intermetallic Ta3NbW (space group C2/m)
functional: Eliashberg theory (on r2SCAN's linear response, with PBEsol's spin-orbit correction)
clean-limit coherence length: 64 nm
λ⟨ω²⟩ (r2SCAN, with any SOC correction): 210 meV²
α²F-weighted log-average phonon energy from r2SCAN, including any correction for SOC: 14.2 meV